DFT results

We ran HSE06 on Ba₃Sc₄O₉ (space group R3̄) ((0001) in-plane biaxial strain of -3%, no out-of-plane cell relaxation) and found that its computed electronic band gap is 5.12 eV.